{"formula": "Nb3Re2", "sg": "P4/mmm", "xc": "r2SCAN", "energy width ΔE of the transparent range above the lowest plasmon resonance [eV]": 0.00, "hyperbolic bandwidth [eV]": 0.00, "color coordinate L*": 80, "plasma energy (minimum over polarisation directions) [eV]": 4.34, "−Re(ε)/Im(ε) at a wavelength of 633 nm": 0.00}
{"formula": "Li₂ZnGa", "sg": "No. 216", "xc": "r2SCAN+rVV10", "energy width ΔE of the transparent range above the lowest plasmon resonance [eV]": 0.28, "hyperbolic bandwidth [eV]": 0.00, "chroma C*": 48, "color coordinate L*": 74, "CIELAB red–green component": 43, "b* (yellowness/blueness)": 22}
{"formula": "titanium(III) oxyfluoride (TiOF)", "sg": "No. 123", "xc": "r2SCAN+rVV10", "energy width ΔE of the transparent range above the lowest plasmon resonance [eV]": 1.97, "hyperbolic bandwidth [eV]": 0.74, "chroma C*": 29, "color coordinate L*": 76, "CIELAB red–green component": 3, "b* (yellowness/blueness)": 28}
{"formula": "TlCu2S2", "sg": "I4/mmm", "xc": "r2SCAN+rVV10", "energy width ΔE of the transparent range above the lowest plasmon resonance [eV]": 0.57, "hyperbolic bandwidth [eV]": 0.15, "chroma C*": 12, "color coordinate L*": 63, "CIELAB red–green component": -9, "b* (yellowness/blueness)": 8}
{"formula": "MoI₂F₆", "sg": "No. 69", "xc": "r2SCAN", "energy width ΔE of the transparent range above the lowest plasmon resonance [eV]": 2.07, "hyperbolic bandwidth [eV]": 1.97, "chroma C*": 12, "color coordinate L*": 64, "CIELAB red–green component": -4, "b* (yellowness/blueness)": 11}
{"formula": "Dy3Sc2S6", "sg": "C2/m", "xc": "r2SCAN", "energy width ΔE of the transparent range above the lowest plasmon resonance [eV]": 0.00, "hyperbolic bandwidth [eV]": 0.00, "chroma C*": 33, "color coordinate L*": 43, "CIELAB red–green component": 32, "b* (yellowness/blueness)": 11}
{"formula": "Cs2Cu3Se3", "sg": "Cm", "xc": "r2SCAN+rVV10", "energy width ΔE of the transparent range above the lowest plasmon resonance [eV]": 0.00, "hyperbolic bandwidth [eV]": 1.06, "chroma C*": 5, "color coordinate L*": 49, "CIELAB red–green component": 2, "b* (yellowness/blueness)": -5}
{"formula": "LiPbSb₂", "sg": "No. 164", "xc": "r2SCAN", "energy width ΔE of the transparent range above the lowest plasmon resonance [eV]": 0.00, "hyperbolic bandwidth [eV]": 0.00, "chroma C*": 1, "color coordinate L*": 96, "CIELAB red–green component": 0.00, "b* (yellowness/blueness)": 1}
{"formula": "Na₅O₂", "sg": "No. 166", "xc": "r2SCAN+rVV10", "energy width ΔE of the transparent range above the lowest plasmon resonance [eV]": 0.14, "hyperbolic bandwidth [eV]": 1.07, "chroma C*": 6, "color coordinate L*": 49, "CIELAB red–green component": -3, "b* (yellowness/blueness)": -5}
{"formula": "CaNi₂Si", "sg": "No. 194", "xc": "r2SCAN", "energy width ΔE of the transparent range above the lowest plasmon resonance [eV]": 0.00, "hyperbolic bandwidth [eV]": 0.71, "chroma C*": 7, "color coordinate L*": 73, "CIELAB red–green component": 6, "b* (yellowness/blueness)": -4}
{"formula": "Zr4CN3", "sg": "Pm-3m", "xc": "r2SCAN", "energy width ΔE of the transparent range above the lowest plasmon resonance [eV]": 0.00, "hyperbolic bandwidth [eV]": 0.00, "chroma C*": 70, "color coordinate L*": 88, "CIELAB red–green component": -7, "b* (yellowness/blueness)": 69}
{"formula": "Li₁₂Zn₃Al₃Sn₂", "sg": "No. 160", "xc": "r2SCAN", "energy width ΔE of the transparent range above the lowest plasmon resonance [eV]": 0.00, "chroma C*": 18, "color coordinate L*": 65, "CIELAB red–green component": 11, "b* (yellowness/blueness)": -15, "plasma energy (minimum over polarisation directions) [eV]": 4.57}
{"formula": "Ba2P", "sg": "R-3m", "xc": "r2SCAN+rVV10", "energy width ΔE of the transparent range above the lowest plasmon resonance [eV]": 0.54, "hyperbolic bandwidth [eV]": 0.42, "chroma C*": 2, "color coordinate L*": 57, "CIELAB red–green component": -2, "b* (yellowness/blueness)": -1}
{"formula": "Pb2MgReO6", "sg": "Fm-3m", "xc": "r2SCAN", "energy width ΔE of the transparent range above the lowest plasmon resonance [eV]": 1.95, "hyperbolic bandwidth [eV]": 0.00, "chroma C*": 10, "color coordinate L*": 53, "CIELAB red–green component": 0.00, "b* (yellowness/blueness)": -10}
{"formula": "K₃H₂", "sg": "No. 164", "xc": "r2SCAN", "energy width ΔE of the transparent range above the lowest plasmon resonance [eV]": 2.18, "hyperbolic bandwidth [eV]": 1.21, "chroma C*": 11, "color coordinate L*": 50, "CIELAB red–green component": -5, "b* (yellowness/blueness)": -10}
{"formula": "LiAg₄SbO₄", "sg": "No. 13", "xc": "r2SCAN+rVV10", "energy width ΔE of the transparent range above the lowest plasmon resonance [eV]": 0.21, "hyperbolic bandwidth [eV]": 1.07, "chroma C*": 12, "color coordinate L*": 47, "CIELAB red–green component": -2, "b* (yellowness/blueness)": -12}